Calculated properties

At the r2SCAN+D3(BJ) level, orthorhombic V₃Au₅ (Amm2) shows a D(E) averaged from about 0.2 eV below to about 0.2 eV above EF of 0.783 states/eV per atom, a spin polarization near the Fermi level of 32.65 % and a maximum spin magnetic moment on a single atom of 2.228 μ_B.
According to BEEF-vdW, orthorhombic Pb₂HgSnS₄ (Pmm2) has a D(E) averaged from about 0.2 eV below to about 0.2 eV above EF of 0.118 states/eV per atom.